MnSe₄Sn (C2/m), 2D sheet, 2-layer stack by DFT (r2SCAN) (remark: doubtful) -> work function φ 5.89 eV
silver tetraiodocadmate (I-42m), (101) surface plane, t_film = 22.7 Å by HISS -> calculated minimum direct band gap 3.535 eV
AgIrTi₄ (P4/mmm) by MACE-MPA-0 (machine-learned potential) -> atomic volume 16.4 Å³ per atom
RuSn₄ (Ccce), (110) surface plane, t_film = 10.9 Å by DFT-PBEsol -> mean density of states in a window of roughly ±0.2 eV centred on EF 0.552 states/eV per atom
NbOsSb (F-43m), neutral Osᵢ, supercell size: 24 atoms, reference: pure elements by DFT (r2SCAN) (remark: doubtful) -> defect formation enthalpy ΔHf 3.34 eV
AlInTe₃ (R3m) by HSE12 -> calculated electronic band gap 0.00 eV
CoC₄N₂H₄Cl₂ (Cmmm), 2D sheet, 2-layer stack by EV93 -> max. atomic spin moment ms 2.565 Bohr magnetons
CaCoMnGe2 (I-4m2), (100) surface, 7.9 Å film by PET-OMat-S (machine-learned potential) -> specific surface energy 1.27 J m-2